Simulation summary

RPBE//rev-vdW-DF2 gives the reaction of adsorbed cyclo[C(CH2CH2)CH(O)CHCHCHCH] with adsorbed O to adsorbed cyclo[C(CHCH2)CH(O)CHCHCHCH] and OH on Ru(10-15) (remark: a lower path, on which other bonds change too, may exist) an activation barrier with respect to the separately adsorbed reactants of 1.93 eV.
optB88-vdW//rev-vdW-DF2 predicts that the reaction CH3OH* + Cl* → CH3O* + HCl* on Rh(211) (remark: the same calculation in rev-vdW-DF2 missed its lab check; freeing the products takes more than this barrier; only an estimate, as no saddle converged; a reactant or product has no intact minimum) has an activation barrier with respect to the separately adsorbed reactants of 1.29 eV.
rev-vdW-DF2 gives the reaction NH3* + Cl* → NH2* + HCl* on Mo(110) (remark: this method missed its lab check; probably too high; only an estimate, as no saddle converged) an activation barrier with respect to the separately adsorbed reactants of 1.78 eV.
RPBE//rev-vdW-DF2 predicts that the reaction CH2CCHCH* + O* → CH2CCHC* + OH* on the Ir(111) surface has an activation barrier with respect to the separately adsorbed reactants of 1.38 eV.